Calculated properties

Formula  Symmetry  Case  Method  Remark  Result
AsGaTe2  R-3m, #166  -  r²SCAN+rVV10  -  mean atomic volume 25.6 Å³ per atom
Cu8Ga7O16Os  P1, #1  -  DFT (r2SCAN)  the magnetic order is undecided  net magnetization 0.03 μB/atom
orthorhombic palladium disulfide  Pbca, #61  -  the single-layer tool (HSE06, on r²SCAN+rVV10's structure)  -  HSE06 energy gap of a single layer in vacuum 2.25 eV
Mo8OW56  Cm, #8  spin-unpolarized  DFT (r2SCAN)  -  mean atomic volume 15.8 Å³ per atom